Simulation summary

r²SCAN run on CaAg₂Si₂ [I4/mmm] finished: volume = 19.1 A^3/atom
r²SCAN+U+rVV10 shifted to the HSE06 gap run on Tl₂SrCrCl₆ [P-1] finished: refractive index n for 589 nm light polarised at 18° to the c axis = 1.84, principal refractive index at 589 nm (34° from b) = 1.86, 589 nm refractive index along an indicatrix axis inclined at 36° to a = 1.86